DFT results

crystal; symmetry; functional; remark; ΔHf [eV atom⁻¹]; expt.
GeHfS2Te2; P-3m1, no. 164; DFT-HSE06; doubtful: it includes the strain energy of another functional's geometry; -0.49; -
post-perovskite gallium oxide; -; MACE-MPA-0 (machine-learned potential); -; -1.75; Ga2O3 (monoclinic, C2/m): formation enthalpy = -1089.1 kJ/mol, or -2.2576 eV/atom (298 K)